BaCuO2 [P4/mmm], N substituting for O, 1 in 16
functional: r2SCAN
remark: doubtful
density of states within about 0.4 eV of the Fermi level: 0.316 states/eV per atom